{"formula": "MoCl4* → MoCl3* + Cl* on Mo(321) already carrying 7.2 × 10¹⁴ CH3/cm²", "case": "A = 1.11 nm²", "xc": "harmonic transition-state theory on rev-vdW-DF2", "remark": "this method missed its lab check on clean surfaces' barriers; the saddle has no imaginary mode on a rigid slab; the layer rearranges into a higher form than its reference, and a lower one may exist; the search may have missed a lower arrangement of the layer; may be too fast, as any rise to the separated fragments isn't counted", "log10 of the reaction probability per collision from the gas (300 °C, if the layer doesn't block it)": 0.0}
{"formula": "a free-standing (110) film of 9 cation layers cut from rock salt (Fm-3m) GaN", "case": "bare", "xc": "r2SCAN+rVV10", "remark": "not checked against measurements; it may have no barrier to the lower form; only metastable", "surface stress along the cell's 2.98 Å edge (positive if tensile) [N/m]": -5.27, "surface stress perpendicular to the cell's 2.98 Å edge (positive if tensile) [N/m]": 7.54, "magnitude of the shear surface stress along the cell's 2.98 Å edge [N/m]": 0.02}
{"formula": "amorphous SiO2 bearing 4.1 fluorine atoms per square nanometer", "case": "C atom (bonded to 3 H and Al; one of 2 alike) of intact adsorbed AlMe2Cl, 0.69 nm⁻² coverage", "xc": "HSE06 ΔSCF on r2SCAN+rVV10 geometries", "remark": "its lab check passed, but had no case like this; one small patch, and a learned potential made the glass; the surface is metastable, as it has a lower form; at best metastable, as a reacted form is lower", "core-level C 1s binding energy (from the vacuum level of the adsorbate-free surface, calibrated to one measured line) [eV]": 289.04}
{"formula": "Al-terminated NiAl(100) slab with one In atom substituted for Al in its uppermost atomic plane", "xc": "BEEF-vdW on rescaled rev-vdW-DF2 geometries", "remark": "the same calculation in rev-vdW-DF2 missed its lab check on pure metals; the clean slab may be magnetic; run without spin, though it may be magnetic", "substitution energy (In taken from gaseous InH3 minus 3/2 H2, Al returned to solid Al) [eV]": -2.02}
{"formula": "P21/c monoclinic phase of ZrO2 with Gd dopants at 12.5% of cation sites and charge-neutralizing O vacancies at 3.12% of sites", "case": "Zr28Gd4O62 SQS supercell, one configuration, matched to the polar phase's (111) plane at +2% biaxial strain, own lowest-energy orientation", "xc": "HSE06 on r2SCAN+rVV10 geometries", "remark": "not checked against measurements; the polar phase is strongly distorted; a more distorted form of the stress-free polar phase is lower", "energy relative to the polar Pca21 film [meV per formula unit]": -9.6}
{"formula": "C_O with added H near the a-HfO2/a-In3GaZn2O8 interface", "case": "6.4 Å into the a-In3GaZn2O8 from interface 2", "xc": "hybrid DFT (HSE06)", "remark": "one site in one model; the passivant doesn't stay bonded at the defect", "net spin moment (charge state +6) [μB]": 1, "largest Hirshfeld spin of one atom, on C (charge state +6) [μB]": 0.50}
{"formula": "gaseous GeCl4(NH3)", "case": "name: amminetetrachlorogermanium", "xc": "binary-encounter-Bethe (BEB) theory on G0W0 levels//ωB97X-D3(BJ)", "remark": "not checked against measurements", "electron-impact ionization rate coefficient (Maxwellian electrons, kT = 2 eV) [m³/s]": 3.9e-16, "electron-impact ionization rate coefficient (Maxwellian electrons, kT = 3 eV) [m³/s]": 3.7e-15, "electron-impact ionization rate coefficient (Maxwellian electrons, kT = 5 eV) [m³/s]": 2.7e-14, "electron-impact ionization rate coefficient (Maxwellian electrons, kT = 10 eV) [m³/s]": 1.4e-13}
{"formula": "HfZrO4", "sg": "Pc", "case": "N on O's site next to Si on Hf's site, polar orthorhombic phase, Hf and Zr in alternate (001) planes, charge 0, spin 1/2, on the O site with 2 Hf and 1 Zr at a mean 2.11 Å, about C1 symmetry, nucleus: O with 2 Zr at 2.01 to 2.15 Å and 1 Hf at 2.17 Å, 2.91 Å from the atom with the most spin", "xc": "DD-PBE0 on HSE06 geometries", "remark": "this charge is never the stable one", "isotropic ¹⁷O hyperfine coupling a [MHz]": -5.90, "axial ¹⁷O hyperfine coupling b (A∥ = a + 2b) [MHz]": -2.80, "net spin on the atom (in its Voronoi cell) [electrons]": 0.015}
{"formula": "amorphous In-Ga oxide (In:Ga = 1:5)", "case": "O atom (bonded to 1 In and 2 Ga; 3.29 Å from the defect) at an O vacancy (charge +2; the missing O was bonded to 1 In and 2 Ga; nearest metals Ga at 2.1 Å, Ga at 2.3 Å, In at 2.4 Å, Ga at 3.1 Å and Ga at 3.2 Å)", "xc": "DFT (r2SCAN)", "remark": "not checked against measurements; a learned potential made the glass; includes a lasting rearrangement of the glass; without the cell's charged background, about 0.2 eV higher per unit of positive charge; with the core hole its sign may differ", "initial-state O 1s binding-energy shift (relative to its element's mean in the defect-free film) [eV]": -0.05, "initial-state O 1s binding-energy shift (relative to the same atom without the defect) [eV]": -0.12}
{"formula": "Si(100)-(2×1), with one NH2 and one H on each dimer, and every NH2 on the same side of the row", "case": "surface Si atom (bonded to H and 2 Si, and to C of the adsorbate; 1.6 Å below the adsorbate-free surface's top heavy atom) beside reacted HCOOH (inserted into a surface Si-Si bond), coverage 0.85 per nm²", "xc": "HSE06 ΔSCF on r2SCAN+rVV10 geometries", "remark": "other products may be lower", "core-level Si 2p3/2 binding energy (from the vacuum level of the adsorbate-free surface, calibrated to one measured line) [eV]": 103.93, "core-level Si 2p3/2 binding-energy shift (relative to the substrate's own line) [eV]": 0.58}
{"formula": "2H-tungsten disulfide", "case": "Ti dopant on a W site, total magnetic moment 0 μB for q = 0 and 1 μB for q = -1", "xc": "DD-r2SCAN", "remark": "such values missed their lab check", "vertical emission energy if radiative (electron capture at charge 0) [eV]": 1.30, "vertical photoionization energy (electron release from charge -1) [eV]": 1.31, "vertical emission energy if radiative (hole capture at charge -1) [eV]": 0.19, "vertical photoionization energy (hole release from charge 0) [eV]": 0.21}
{"formula": "non-crystalline In–Ga–Zn oxide with [In]:[Ga]:[Zn] = 5:1:3", "case": "O atom (bonded to 3 In and 1 Zn at 2.05 to 2.40 Å), sample 5, generated by quenching, no defect introduced", "xc": "LAK on r2SCAN geometries", "remark": "such values missed their lab check; a learned potential made the glass; the sign means little, as η is near 1", "quadrupole coupling C_Q of ¹⁷O [MHz]": 1.59}